First-principles data

Within r²SCAN+rVV10, the band of the Si-O stretch of OH bonded to Si (mixed with the motion of the slab's own bonds; 2 modes per cell) at the reacting site before the step O-HfI3* + H2S → O-HfI2(SH)* + HI (earlier: HfI4 binds at O-H and loses I as HI) on alpha-cristobalite SiO₂ (101) surface carrying 4.9 × 10¹⁴ single silanols/cm² (slab model with a cell area of 1.6 nm²) is found to have a mean internuclear distance r of the bonds taking part in the stretch of 1.616 Å, an axial component of the bond's Cartesian interatomic force constant of 28.4 eV/Å² and a share of the assigned vibration in the band of 77 %.